Crystal	Symmetry	System	Functional	Result
MgHf	R-3m	-	PET-OMat-S (machine-learned potential)	average volume per atom 22 Å³ per atom
Ta2CP	P63/mmc	-	LAK	DOS near EF (about ±0.2 eV) 0.286 states/eV per atom
MgAl	P2/m, monoclinic	under uniaxial strain of +1% in the [001] direction, other dimensions fixed	DFT-LDA	DOS near EF (about ±0.2 eV) 0.447 states/eV per atom; strain energy Es 0.409 meV atom⁻¹; σ_uniaxial (tensile > 0) 0.809 GPa
WReS3Te	P3m1, trigonal	-	r2SCAN+rVV10	total magnetic moment per atom 0.1 Bohr magnetons per atom